Computed values

[LAK on r2SCAN geometries] a-In-Zn-O (cation ratio In:Zn = 2:1), O atom (bonded to 3 In and 1 Zn; 2.71 Å from the defect) at an O vacancy holding two H (charge +2; as one H on metal and a hydroxyl; the missing O was bonded to 4 In; nearest metals In at 1.9 Å, In at 2.0 Å, In at 2.4 Å, In at 2.6 Å and In at 3.3 Å) (remark: such values missed their lab check; a learned potential made the glass; includes a lasting rearrangement of the glass): oxygen-17 quadrupolar coupling C_Q = 1.51 MHz
[r2SCAN with semicore states] amorphous Ga2O3, O atom (bonded to 3 Ga at 1.86 to 1.92 Å) (the higher in coupling of 2 such), quenched, defect-free, sample ID 6 (remark: such values missed their lab check; a learned potential made the glass): oxygen-17 quadrupolar coupling C_Q = 6.00 MHz
[LAK on r2SCAN geometries] a-InGaZnO (In:Ga:Zn = 1:1:2), O atom (bonded to 2 In, 1 Ga and 1 Zn; 2.99 Å from the defect) at an O vacancy with one H 3.1 Å away (charge -1; as H on metal; the missing O was bonded to 1 In, 1 Ga and 2 Zn; the metals nearest to the vacant site are In at 1.7 Å, In at 2.1 Å, Zn at 2.2 Å, Ga at 2.7 Å and Zn at 3.2 Å) (remark: such values missed their lab check; a learned potential made the glass; metals trap two of the electrons, and in HSE06 such forms are almost never as stable as charge +1; includes a lasting rearrangement of the glass): oxygen-17 quadrupolar coupling C_Q = -2.61 MHz
[LAK on r2SCAN geometries] a-InGaZnO (In:Ga:Zn = 1:4:1), O atom (bonded to 1 In and 2 Ga; 3.59 Å from the defect) at interstitial H (charge +1; as a hydroxyl; nearest metals Ga at 2.3 Å, Ga at 2.6 Å, In at 2.7 Å, Zn at 3.0 Å and Ga at 3.2 Å) (remark: such values missed their lab check; a learned potential made the glass): oxygen-17 quadrupolar coupling C_Q = 4.79 MHz
[r2SCAN with semicore states] a-In-Ga-O (cation ratio In:Ga = 2:1), O atom (bonded to 3 In and 1 Ga at 1.92 to 2.46 Å), quenched, defect-free, sample ID 4 (remark: such values missed their lab check; a learned potential made the glass): oxygen-17 quadrupolar coupling C_Q = -2.05 MHz
[r2SCAN with semicore states] a-In-Zn-O (cation ratio In:Zn = 1:2), O atom (bonded to 2 In and 2 Zn at 1.95 to 2.39 Å), quenched, defect-free, sample ID 6 (remark: such values missed their lab check; a learned potential made the glass): oxygen-17 quadrupolar coupling C_Q = 2.64 MHz
[LAK on r2SCAN geometries] a-Ga-Zn-O (cation ratio Ga:Zn = 1:2), O atom (bonded to 3 Zn; 3.10 Å from the defect) at an O vacancy (charge 0; the missing O was bonded to 1 Ga and 3 Zn; nearest metals Zn at 1.4 Å, Zn at 1.8 Å, Zn at 1.8 Å, Ga at 3.2 Å and Zn at 3.2 Å) (remark: such values missed their lab check; a learned potential made the glass; includes a lasting rearrangement of the glass): oxygen-17 quadrupolar coupling C_Q = 4.43 MHz
[HSE06 on r2SCAN geometries] amorphous Ga-Zn oxide (Ga:Zn = 5:1), O atom (bonded to 3 Ga; 3.33 Å from the defect) at interstitial H (charge -1; as a hydroxyl; nearest metals Ga at 2.4 Å, Ga at 2.5 Å, Ga at 2.6 Å, Ga at 2.6 Å and Ga at 2.9 Å) (remark: such values missed their lab check; a learned potential made the glass; metals trap two of the electrons; includes a lasting rearrangement of the glass): oxygen-17 quadrupolar coupling C_Q = 5.18 MHz
[r2SCAN with semicore states] a-Ga-Zn-O (cation ratio Ga:Zn = 1:1), O atom (bonded to 2 Ga and 1 Zn at 1.82 to 1.97 Å), quenched, defect-free, sample ID 6 (remark: such values missed their lab check; a learned potential made the glass): oxygen-17 quadrupolar coupling C_Q = 4.54 MHz
[DFT (r2SCAN)] a-InGaZnO (In:Ga:Zn = 2:1:1), O atom (neighbours Zn at 1.93 Å (which has 4 O), In at 2.14 Å (5 O), In at 2.16 Å (6 O), In at 2.47 Å (5 O); 2.23 Å from the defect) at an O vacancy holding one H (charge -1; as H on metal; the missing O was bonded to 3 In and 1 Zn; nearest metals In at 1.8 Å, In at 2.1 Å, Zn at 2.2 Å, In at 2.3 Å and Ga at 3.2 Å) (remark: such values missed their lab check; a learned potential made the glass; it may ionize in a larger cell; metals trap two of the electrons, and in HSE06 such forms are almost never as stable as charge +1): oxygen-17 quadrupolar coupling C_Q = -3.46 MHz, EFG asymmetry parameter η = 0.80
[LAK on r2SCAN geometries] a-In-Ga-O (cation ratio In:Ga = 1:2), O atom (bonded to 3 Ga at 1.88 to 1.95 Å), quenched, defect-free, sample ID 3 (remark: such values missed their lab check; a learned potential made the glass): oxygen-17 quadrupolar coupling C_Q = 5.90 MHz
[HSE06 on r2SCAN geometries] a-InGaZnO (In:Ga:Zn = 2:1:3), O atom (bonded to 1 In, 1 Ga and 1 Zn; 3.34 Å from the defect) at an O vacancy (charge 0; the missing O was bonded to 1 In and 2 Zn; nearest metals Zn at 1.2 Å, In at 1.8 Å, Zn at 2.5 Å, Zn at 3.3 Å and Zn at 3.3 Å) (remark: such values missed their lab check; a learned potential made the glass): oxygen-17 quadrupolar coupling C_Q = 4.62 MHz
[HSE06 on r2SCAN geometries] amorphous In-Ga-Zn oxide (In:Ga:Zn = 2:3:1), O atom (bonded to 3 Ga; to 1 In and 2 Ga without the defect; 3.62 Å from the defect) at interstitial H (charge +1; as a hydroxyl; nearest metals Ga at 2.3 Å, Ga at 2.5 Å, Ga at 2.5 Å, Ga at 2.9 Å and Zn at 3.0 Å) (remark: such values missed their lab check; a learned potential made the glass; includes a lasting rearrangement of the glass): oxygen-17 quadrupolar coupling C_Q = 5.18 MHz
[DFT (r2SCAN)] amorphous In-Ga-Zn oxide (In:Ga:Zn = 10:1:1), O atom (bonded to 3 In and 1 Zn; 3.33 Å from the defect) at an O vacancy holding two H (charge +2; as one H on metal and a hydroxyl; the missing O was bonded to 3 In and 1 Ga; nearest metals Ga at 1.8 Å, In at 2.2 Å, In at 2.5 Å, In at 2.8 Å and In at 3.6 Å) (remark: such values missed their lab check; a learned potential made the glass; includes a lasting rearrangement of the glass): oxygen-17 quadrupolar coupling C_Q = 1.81 MHz, EFG asymmetry parameter η = 0.36
[r2SCAN with semicore states] a-In-Zn-O (cation ratio In:Zn = 1:5), O atom (bonded to 3 In and 1 Zn at 1.98 to 2.30 Å), quenched, defect-free, sample ID 4 (remark: such values missed their lab check; a learned potential made the glass): oxygen-17 quadrupolar coupling C_Q = 3.31 MHz
[HSE06 on r2SCAN geometries] a-InGaZnO (In:Ga:Zn = 3:1:1), O atom (bonded to 1 In, 2 Ga and 1 Zn; to 1 In and 2 Ga without the defect; 2.42 Å from the defect) at an O vacancy holding two H (charge 0; as two H on metals; the missing O was bonded to 2 In and 1 Ga; nearest metals In at 1.8 Å, Ga at 2.0 Å, In at 2.9 Å, Zn at 3.1 Å and In at 3.3 Å) (remark: such values missed their lab check; a learned potential made the glass; includes a lasting rearrangement of the glass): oxygen-17 quadrupolar coupling C_Q = 4.08 MHz
[LAK on r2SCAN geometries] a-InGaZnO (In:Ga:Zn = 3:2:1), O atom (bonded to 2 In and 1 Ga; 3.08 Å from the defect) at interstitial H (charge +1; as a hydroxyl; nearest metals Ga at 2.4 Å, In at 2.5 Å, In at 2.8 Å, In at 2.9 Å and In at 3.0 Å) (remark: such values missed their lab check; a learned potential made the glass): oxygen-17 quadrupolar coupling C_Q = 4.90 MHz
[HSE06 on r2SCAN geometries] a-InGaZnO (In:Ga:Zn = 1:3:2), O atom (bonded to 1 Ga and 2 Zn; 2.89 Å from the defect) at interstitial H (charge +1; as a hydroxyl; nearest metals Zn at 2.3 Å, Ga at 2.3 Å, Zn at 2.8 Å, Ga at 2.9 Å and Ga at 3.0 Å) (remark: such values missed their lab check; a learned potential made the glass; includes a lasting rearrangement of the glass): oxygen-17 quadrupolar coupling C_Q = -2.81 MHz
[HSE06 on r2SCAN geometries] a-In-Zn-O (cation ratio In:Zn = 5:1), O atom (bonded to 2 In and 2 Zn; 3.12 Å from the defect) at an O vacancy holding one H (charge -1; as H on metal; the missing O was bonded to 4 In; nearest metals In at 1.9 Å, In at 2.0 Å, In at 2.3 Å, In at 2.9 Å and Zn at 3.7 Å) (remark: such values missed their lab check; a learned potential made the glass; it may ionize in a larger cell; metals trap two of the electrons, and in HSE06 such forms are almost never as stable as charge +1): oxygen-17 quadrupolar coupling C_Q = 2.25 MHz
[DFT (r2SCAN)] a-Ga-Zn-O (cation ratio Ga:Zn = 1:5), O atom (bonded to 1 Ga and 3 Zn; 2.46 Å from the defect) at interstitial H (charge -1; as H on metal; nearest metals Zn at 1.6 Å, Ga at 1.7 Å, Ga at 3.1 Å, Zn at 3.2 Å and Zn at 3.4 Å) (remark: such values missed their lab check; a learned potential made the glass; usually not the lowest form at this charge): oxygen-17 quadrupolar coupling C_Q = -2.28 MHz, EFG asymmetry parameter η = 0.64
[HSE06 on r2SCAN geometries] a-InGaZnO4 model prepared by cooling at 3 K/ps, O atom (neighbours Ga at 1.81 Å (which has 4 O), Zn at 1.88 Å (4 O), In at 2.10 Å (5 O); 3.72 Å from the defect) at an O vacancy with one H 3.6 Å away (charge -1; as H on metal; the missing O was bonded to 2 In and 1 Zn; the metals nearest to the vacant site are Zn at 1.4 Å, Ga at 1.5 Å, In at 2.4 Å, Zn at 2.9 Å and Zn at 3.5 Å) (remark: such values missed their lab check; a learned potential made the glass; metals trap two of the electrons, and in HSE06 such forms are almost never as stable as charge +1): oxygen-17 quadrupolar coupling C_Q = 5.69 MHz, EFG asymmetry parameter η = 0.39
[LAK on r2SCAN geometries] amorphous In-Ga oxide (In:Ga = 1:5), O atom (bonded to 1 In and 2 Ga; 3.66 Å from the defect) at an O vacancy (charge +2; the missing O was bonded to 3 Ga; nearest metals Ga at 1.8 Å, Ga at 2.0 Å, Ga at 2.3 Å, Ga at 2.5 Å and Ga at 3.2 Å) (remark: such values missed their lab check; a learned potential made the glass; includes a lasting rearrangement of the glass): oxygen-17 quadrupolar coupling C_Q = 5.07 MHz
[DFT (r2SCAN)] amorphous In2O3, O atom (bonded to 3 In; 3.11 Å from the defect) at an O vacancy with one H 2.8 Å away (charge -1; as H on metal; the missing O was bonded to 4 In; the metals nearest to the vacant site are In at 1.8 Å, In at 2.1 Å, In at 2.1 Å, In at 2.6 Å and In at 3.7 Å) (remark: such values missed their lab check; a learned potential made the glass; it may ionize in a larger cell; metals trap two of the electrons, and in HSE06 such forms are almost never as stable as charge +1): oxygen-17 quadrupolar coupling C_Q = 5.94 MHz, EFG asymmetry parameter η = 0.16
[LAK on r2SCAN geometries] amorphous In-Ga-Zn oxide (In:Ga:Zn = 1:2:1), O atom (bonded to 1 In, 1 Ga and 1 Zn; 3.12 Å from the defect) at interstitial H (charge -1; as H on metal; nearest metals Zn at 1.7 Å, Ga at 1.9 Å, Zn at 2.4 Å, Ga at 2.5 Å and In at 3.4 Å) (remark: such values missed their lab check; a learned potential made the glass; usually not the lowest form at this charge): oxygen-17 quadrupolar coupling C_Q = -3.44 MHz
[LAK on r2SCAN geometries] a-Ga-Zn-O (cation ratio Ga:Zn = 2:1), O atom (bonded to 2 Ga and 1 Zn; 3.56 Å from the defect) at interstitial H (charge +1; as a hydroxyl; nearest metals Ga at 2.3 Å, Ga at 2.4 Å, Ga at 2.6 Å, Ga at 3.3 Å and Ga at 3.3 Å) (remark: such values missed their lab check; a learned potential made the glass): oxygen-17 quadrupolar coupling C_Q = 3.78 MHz
[LAK on r2SCAN geometries] a-In-Ga-O (cation ratio In:Ga = 1:1), O atom (bonded to 1 In and 2 Ga; to 1 In and 3 Ga without the defect; 2.14 Å from the defect) at an O vacancy holding two H (charge +2; as one H on metal and a hydroxyl; the missing O was bonded to 2 In and 2 Ga; nearest metals Ga at 2.0 Å, In at 2.3 Å, Ga at 2.3 Å, In at 3.0 Å and In at 3.3 Å) (remark: such values missed their lab check; a learned potential made the glass): oxygen-17 quadrupolar coupling C_Q = 3.88 MHz
[DFT (r2SCAN)] a-InGaZnO (In:Ga:Zn = 5:1:6), O atom (bonded to 1 In and 3 Zn; 3.32 Å from the defect) at interstitial H (charge +1; as a hydroxyl; nearest metals Zn at 2.4 Å, Ga at 2.5 Å, In at 2.7 Å, In at 2.7 Å and In at 3.0 Å) (remark: such values missed their lab check; a learned potential made the glass; includes a lasting rearrangement of the glass): oxygen-17 quadrupolar coupling C_Q = -3.30 MHz, EFG asymmetry parameter η = 0.26
[HSE06 on r2SCAN geometries] a-InGaZnO (In:Ga:Zn = 1:3:6), O atom (bonded to 1 Ga and 2 Zn; 2.81 Å from the defect) at interstitial H (charge -1; as H on metal; nearest metals Zn at 1.6 Å, Zn at 1.8 Å, Ga at 2.5 Å, Zn at 3.1 Å and Zn at 3.3 Å) (remark: such values missed their lab check; a learned potential made the glass; usually not the lowest form at this charge): oxygen-17 quadrupolar coupling C_Q = -5.36 MHz
[LAK on r2SCAN geometries] a-In-Zn-O (cation ratio In:Zn = 1:1), O atom (bonded to 2 In and 2 Zn at 1.97 to 2.24 Å), quenched, defect-free, sample ID 5 (remark: such values missed their lab check; a learned potential made the glass; the sign means little, as η is near 1): oxygen-17 quadrupolar coupling C_Q = -1.00 MHz